Calculations on ScZnGaAl intermetallic [Pmmm] with DFT-r2SCAN yield a rigidity modulus of 72.4 GPa, a modulus of elasticity in tension of 172 GPa, a Poisson ratio of 0.19, a density of 5.19 g/cc, a modulus of hydrostatic compression of 91.2 GPa and a universal anisotropy index A^U of 0.03.
Calculations on Ca₂SiB₂O₇ [P-42₁m] with r²SCAN with spin–orbit coupling yield a valence-band spin splitting of 3 meV and a SOC-induced conduction-band spin splitting of 0.00 meV.
With DFT-r2SCAN, we obtain for Sr2Cu4AlSi [P-3m1] a rigidity modulus of 31.7 GPa, a modulus of elasticity in tension of 81.8 GPa, a Poisson ratio of 0.29, a density of 4.95 g/cc, a modulus of hydrostatic compression of 61.7 GPa and a universal anisotropy index A^U of 3.0.
With DFT-r2SCAN, we obtain for Au₆Ge₂Sb [C2/m] (remark: metallic, and in good metals electrons carry most of the heat) a B/G of 5.67, a longitudinal sound velocity v_L of 3.08 km s⁻¹, a transverse speed of sound of 1.16 km s⁻¹, a mean sound velocity v_m of 1.32 km s⁻¹, a characteristic Debye temperature Θ of 145 K and a minimum lattice thermal conductivity κ_min of 0.41 W/(m K).